NiPt₂PbSb₂ (P6₃/mmc) / DFT (r2SCAN) / enthalpy of formation: -0.3 eV/atom
DyCo2B2 (I4/mmm) / DFT (r2SCAN) / enthalpy of formation: -0.5 eV/atom
FeGeSi₃₀ (P1) / DFT (r2SCAN) / enthalpy of formation: 0.1 eV/atom
Be₃Al₂C₃ (Cm) / DFT (r2SCAN) / enthalpy of formation: -0.2 eV/atom
AgAsS₂ (P-1), non-spin-polarized / r2SCAN+rVV10 / enthalpy of formation: -0.1 eV/atom
Ac₂ScGaO₆ (R-3) / DFT (r2SCAN) / enthalpy of formation: -3.4 eV/atom
Hg2InGaAl2S8 (P-4) / HSE06+D3 / enthalpy of formation: -0.8 eV/atom
La₃YTi₂O₁₀ (Pm) / DFT (r2SCAN) / enthalpy of formation: -3.7 eV/atom
ordered CuSe₀.₅S₀.₅ (Pna2₁) / DFT (r2SCAN) / enthalpy of formation: -0.2 eV/atom
Sr9Bi2Te6 (P21/c) / r2SCAN+rVV10 / enthalpy of formation: -1.7 eV/atom
Cs₂HgSnSe₄ (C2/c) / r2SCAN+rVV10 / enthalpy of formation: -0.9 eV/atom
Al₅O₆(AsO₄) (Pmn2₁) / DFT (r2SCAN) / enthalpy of formation: -2.9 eV/atom